First-principles data

Compound & Symmetry & System & Theory & Remark & Energy of formation [eV] \\
\hline
ordered WS$_{0.25}$Se$_{1.75}$ & P3m1, trigonal & neutral S on the W site (site 1 of 4), 36-atom supercell, elemental reference states & rev-vdW-DF2 & - & 4.57 \\
chalcopyrite ZnGeAs2 & I-42d & neutral As vacancy, 32-atom cell, from the pure elements & DFT (PBE) & - & 1.77 \\
InGa2P3 & P3m1 & neutral Ga interstitial, 24-atom cell, from the pure elements & MACE-MPA-0 (machine-learned potential) & - & 2.42 \\
TaLi$_{2}$SbO$_{6}$ & R3, rhombohedral & neutral missing Li atom (site 1 of 2), 40-atom supercell, elemental reference states & DFT (LDA) & - & 5.53 \\
TiN & - & neutral interstitial O, N-rich environment, 32 atoms per supercell & DFT (r2SCAN) & - & 2.16 \\
Ba2HgZnO4 & P4/mmm & neutral O vacancy (5-fold site), under +2% of biaxial strain in the (001) plane (on the ordered crystal's own axes), 32-atom cell, from the pure elements & MACE-MPA-0 (machine-learned potential) & - & 2.13 \\
ReNCl4 & I4 & neutral O interstitial, 24-atom cell, from the pure elements & DFT (LDA) & doubtful: it includes the strain energy of another functional's geometry & -0.32 \\
HfGe$_{2}$SiO$_{8}$ & P2, monoclinic & neutral missing O atom (next to 1 Ge, 1 Hf and 1 Si), 24-atom supercell, elemental reference states & DFT (LDA) & doubtful: it includes the strain energy of another functional's geometry & 6.07 \\
Ti$_{2}$Ta$_{3}$C$_{5}$ & C2/m, monoclinic & neutral missing C atom (site 3 of 3), 30-atom supercell, elemental reference states & LAK & doubtful: it includes the strain energy of another functional's geometry & 0.78 \\
NaAu2 & Fd-3m & neutral Na-on-Au antisite, 24-atom cell, Na-rich & DFT (PBEsol) & doubtful: it includes the strain energy of another functional's geometry & -0.12 \\
ordered Hf$_{0.5}$Zr$_{0.5}$Se$_{2}$ & - & neutral missing Zr atom in a sheet, 24-atom supercell, elemental reference states & DFT (r2SCAN) & doubtful: the cell's symmetry or starting geometry may have kept it from a lower structure & 8.15 \\
CaKCO$_{3}$F & P$\bar{6}$m2, hexagonal & neutral missing O atom, 28-atom supercell, elemental reference states & DFT (r2SCAN) & - & 4.76 \\